r²SCAN predicts that hexagonal Zn3Se2Te (space group P63mc) has a calculated minimum direct energy gap of 1.077 eV.
HSE predicts that the (100) surface of MgZn2SSe2 (space group I-4m2) (4.0 Å film) has a calculated minimum direct energy gap of 3.623 eV.
sX-LDA gives tetragonal ordered PbSnS0.5Se1.5 (110) (space group P4mm) (9.0 Å thin film) a calculated minimum direct energy gap of 0.694 eV.
HSE predicts that the (11-20) surface of Ca4N2BrI (space group R-3m) (3.7 Å film) has a calculated minimum direct energy gap of 2.039 eV.